{"compound": "Ge3Si3N8", "space_group": "Cc, monoclinic", "system": "-0.75% biaxial strain in the (001) plane", "method": "MACE-MPA-0 (machine-learned potential)", "V/N [A^3/atom]": 11.6}
{"compound": "AuBr", "space_group": "I41/amd", "system": "at 6 GPa", "method": "PBE", "directionally averaged hole effective mass (harmonic mean) [m₀]": 0.245}
{"compound": "SiO2", "space_group": "Ima2, orthorhombic", "system": "-1% biaxial strain in the (001) plane", "method": "WC", "E_strained − E_unstrained [meV per atom]": 1.356, "average of the two in-plane principal stresses (tension taken as positive) [GPa]": -1.200}
{"compound": "CoIr2NiSi4", "space_group": "Pm, monoclinic", "system": "-1.5% biaxial strain in the (001) plane", "method": "MS2", "DOS within ~0.2 eV of E_F [states/eV per atom]": 0.281}